Calculated properties

amorphous HfO$_{2}$ surface with OH at an areal density of 6.7 nm⁻², surface O atom (bonded to H and Hf, and to Hf of the adsorbate; donating an H bond to O; 2.7 Å below the adsorbate-free surface's top heavy atom) beside the adsorbed product of the step O-H* + O-HfCl3* → (O)2HfCl2* + HCl (earlier: HfCl4 binds at O-H and loses Cl as HCl), 0.84 nm⁻² coverage; r2SCAN+rVV10 (remark: one small patch, and a learned potential made the glass; the product may have lower forms); r(O-H): 0.97 angstrom; r(O-Hf): 2.29 angstrom; O–Hf bond length to the adsorbate: 2.07 angstrom; donated H-bond length (H···O): 2.02 angstrom